First-principles data

r2SCAN+SOC gives YAu4In (space group Cmmm) a density of states within about 0.2 eV of the Fermi level of 0.336 states/eV per atom.